DFT results

Task: estimate the r2SCAN meta-GGA result for Al₄IrRh in C2/m.
Answer: optical reflectivity R at 450 nm 45 %, optical reflectivity R at 550 nm 44 %, optical reflectivity R at 633 nm 43 % and optical reflectivity R at 650 nm 42 %

Q: What does r2SCAN meta-GGA give for Co₉V₂Ti in P4/mmm?
A: The optical reflectivity R at 450 nm is 63 %, the optical reflectivity R at 550 nm is 66 %, the optical reflectivity R at 633 nm is 66 % and the optical reflectivity R at 650 nm is 65 %.

Q: What does r2SCAN meta-GGA give for MoTa₇ in Pmmm?
A: The optical reflectivity R at 450 nm is 47 %, the optical reflectivity R at 550 nm is 44 %, the optical reflectivity R at 633 nm is 49 % and the optical reflectivity R at 650 nm is 52 %.

Q: What does r2SCAN meta-GGA give for SnGa₄In in P6/mmm?
A: The optical reflectivity R at 450 nm is 81 %, the optical reflectivity R at 550 nm is 78 %, the optical reflectivity R at 633 nm is 74 % and the optical reflectivity R at 650 nm is 73 %.